First-principles data

Cu2Hf in P6/mmm, (11-20) slab
functional: r2SCAN
remark: on (11−20), with the saddle 0.66 eV below the gas
barrier to splitting gaseous H2O in r2SCAN: 0.00 eV

Al2CuRh3 in P4/mmm, (110) slab
functional: r2SCAN
remark: on (110), with the saddle 0.05 eV below the gas
barrier to splitting gaseous H2O in r2SCAN: 0.00 eV

Ti3Hf2Ge4 in P2_1/c, (102) slab
functional: r2SCAN
remark: on (102), with the saddle 0.76 eV below the gas
barrier to splitting gaseous H2O in r2SCAN: 0.00 eV

Ti2Hf2C3 in C2/m, (001) slab
functional: r2SCAN
remark: on (001), with the saddle 1.07 eV below the gas
barrier to splitting gaseous H2O in r2SCAN: 0.00 eV

Sc3AsTe2 in R-3m, (01-12) slab
functional: r2SCAN
remark: on (01−12), with the saddle 0.07 eV below the gas
barrier to splitting gaseous H2O in r2SCAN: 0.00 eV

BaAu12 in I4/mmm, (101) surface
functional: r2SCAN
remark: on the BaAu4 side of (101), O next to Au and Ba, H to Au
barrier to splitting gaseous H2O in r2SCAN: 0.18 eV
barrier to splitting adsorbed H2O in r2SCAN: 0.96 eV
transition-state energy for splitting H2O in r2SCAN: 0.181 eV
energy of H2O's fragments side by side in r2SCAN: -0.39 eV

Mn8Ge in Fmmm, (010) slab
functional: r2SCAN
remark: on the Mn side of (010), with the saddle 0.14 eV below the gas
barrier to splitting gaseous H2O in r2SCAN: 0.00 eV

Cu2Hf3Ge3 in Cmcm, (130) slab
functional: r2SCAN
remark: on (130), with the saddle 0.70 eV below the gas
barrier to splitting gaseous H2O in r2SCAN: 0.00 eV

Hf5Ge2Si2 in Cmce, (100) slab
functional: r2SCAN
remark: on (100), with the saddle 0.79 eV below the gas
barrier to splitting gaseous H2O in r2SCAN: 0.00 eV

Ni4Pt5 in I4/mmm, (301) surface
functional: r2SCAN
remark: on (301), with the saddle 0.05 eV below the gas
barrier to splitting gaseous H2O in r2SCAN: 0.00 eV

MnNbB3 in Cmcm, (150) slab
functional: r2SCAN
remark: on (150), with the saddle 0.23 eV below the gas
barrier to splitting gaseous H2O in r2SCAN: 0.00 eV

TiHf2Si2 in P4/mbm, (201) slab
functional: r2SCAN
remark: on (201), with the saddle 0.64 eV below the gas
barrier to splitting gaseous H2O in r2SCAN: 0.00 eV

Ni2LaSi2 in I4/mmm, (112) slab
functional: r2SCAN
remark: on (112), with the saddle 0.35 eV below the gas
barrier to splitting gaseous H2O in r2SCAN: 0.00 eV

CuRuNiSi in F-43m, (110) slab
functional: r2SCAN
remark: on (110), next to Cu and Ru
barrier to splitting gaseous H2O in r2SCAN: 0.29 eV
barrier to splitting adsorbed H2O in r2SCAN: 0.79 eV
transition-state energy for splitting H2O in r2SCAN: 0.288 eV

CoTa4C2 in Cmcm, (130) slab
functional: r2SCAN
remark: on (130), with the saddle 0.66 eV below the gas
barrier to splitting gaseous H2O in r2SCAN: 0.00 eV

NiUGe in Pnma, (101) slab
functional: r2SCAN
remark: on (101), with the saddle 0.84 eV below the gas
barrier to splitting gaseous H2O in r2SCAN: 0.00 eV

InRu4Zr3 in R-3m, (11-20) slab
functional: r2SCAN
remark: on (11−20), with the saddle 0.51 eV below the gas
barrier to splitting gaseous H2O in r2SCAN: 0.00 eV

Ti3Ta2C4 in C2/m, (31-2) surface
functional: r2SCAN
remark: on (31−2), with the saddle 0.41 eV below the gas
barrier to splitting gaseous H2O in r2SCAN: 0.00 eV

InTa3 in Pm-3n, (110) slab
functional: r2SCAN
remark: on (110), with the saddle 0.87 eV below the gas
barrier to splitting gaseous H2O in r2SCAN: 0.00 eV

Ni2ScSi2 in I4/mmm, (103) slab
functional: r2SCAN
remark: on (103), with the saddle 0.14 eV below the gas
barrier to splitting gaseous H2O in r2SCAN: 0.00 eV

ZrHfN2 in R-3m, (10-14) slab
functional: r2SCAN
remark: on (10−14), with the saddle 0.46 eV below the gas
barrier to splitting gaseous H2O in r2SCAN: 0.00 eV

MnHf3N in Cmcm, (130) slab
functional: the study of a molecule's splitting in DFT (r²SCAN, on a path from the gas that only a learned potential relaxed)
remark: on (130)
barrier to splitting gaseous H2O in r2SCAN: 0.00 eV